Simulation summary

Q: What does DFT (PBEsol) give for the hcp Ru(0001) / Y-terminated CrB-type YSi(010) junction (lower crystal first, 16:6 ratio of surface cells, max. strain 1.4%, 23° between close-packed directions of adjacent crystals) (remark: the same calculation in r2SCAN missed its lab check; an idealized interface)?
A: The interfacial work of adhesion, YSi overlayer on Ru is 2.67 J/m2.

Task: estimate the rev-vdW-DF2 result for Ir(PF$_{3}$)$_{3}$* on Al/Ir-terminated IrAl(110).
Answer: shortest interfacial Ir–Al bond, adsorbate Ir to surface Al 2.56 Å, minimum Ir-Ir bond length between adsorbate and surface 3.02 Å, maximum Ir-P bond length within the adsorbate 2.23 Å and maximum F-P bond length within the adsorbate 1.59 Å

Task: estimate the DD-RSH-CAM result for the point defect Mo$_{i}$ in bixbyite indium oxide (remark: a lower state may be missing; less sure for a partly filled d or f shell; the host's gap may be too wide; this method missed its lab check).
Answer: (+5/+4) transition level above the valence band 1.69 eV, (+5/+4) transition level below the conduction band 1.99 eV, (+4/+3) transition level above the valence band 2.08 eV and (+4/+3) transition level below the conduction band 1.60 eV

Task: estimate the ωB97M-V/SMD//B3LYP-D4 result for the reaction of HF with GeH(SiH$_{3}$)$_{3}$ in water to give GeHF(SiH$_{3}$)$_{2}$ and SiH$_{4}$ (non-ionized species at 1 mol·L⁻¹ in pure water, solvent not modeled explicitly) (remark: checked against only a few measurements; the continuum hydrates HF too weakly).
Answer: Gibbs free energy of reaction at 25 °C -25.9 kJ/mol and reaction electronic energy -15.8 kJ/mol

Q: What does hybrid DFT (HSE06) give for the point defect Fe$_{Ga}$ in InGaZnO$_{4}$ (IGZO) (P2/m, No. 10) (Ga and Zn ordered in rows, charge 0, spin 5/2, about Cs symmetry, nucleus: Ga with 5 O at 1.87 to 2.17 Å, 3.31 Å from the atom with the most spin, mean of 2 alike) (remark: the isotropic part lacks core polarization)?
A: The ⁶⁹Ga isotropic hyperfine coupling is 6.81 MHz and the axial hyperfine coupling constant b of ⁶⁹Ga (with A∥ = a + 2b) is 0.77 MHz.

Q: What does DD-r2SCAN give for the V$_{Ga}$-F$_{N}$ associate in wurtzite gallium nitride (P6$_{3}$mc, No. 186) (N↑ − N↓ equivalent to 2 μB at q = +1 and 1 μB at q = 0) (remark: the spin is unsure)?
A: The ΔQ (+1/0) is 1.80 amu^½ Å and the largest single-atom relaxation between charge states +1 and 0 is 0.13 Å.

Task: estimate the HSE06 on r2SCAN+rVV10 geometries result for a free-standing (001) film of 6 cation layers cut from monoclinic (P21/c) HfO2 (with 2 HCl taken up on each face per 26 Å² cell) (remark: not checked against measurements; sensitive to the arrangement of H; the k-mesh can miss a band edge).
Answer: energy from the valence band maximum to the vacuum level (average of both surfaces) 8.71 eV, electron affinity χ (two-surface average) 3.95 eV and theoretical electronic band gap (counting any surface states) 4.8 eV

Q: What does r2SCAN molecular dynamics give for a PKA on the Si sublattice of Si (silicon) (Fd-3m, No. 227) (E$_{PKA}$ = 14.3 eV, one run, T = 0 K, 144 atoms, CN = 4 (Si), initial velocity along [-0.6 1 -0.49], 18° off the PKA→bonded neighbor vector, impact parameter b = 0.7 Å to Si 2.2 Å ahead)?
A: The displacement of the primary knock-on atom from its lattice site at 3.43 fs is 0.34 Å, the displacement of the primary knock-on atom from its lattice site at 5.82 fs is 0.56 Å, the displacement of the primary knock-on atom from its lattice site at 8.52 fs is 0.77 Å, the displacement of the primary knock-on atom from its lattice site at 12.06 fs is 0.97 Å, the displacement of the primary knock-on atom from its lattice site at 17.61 fs is 1.12 Å and the displacement of the primary knock-on atom from its lattice site at 25.41 fs is 1.24 Å.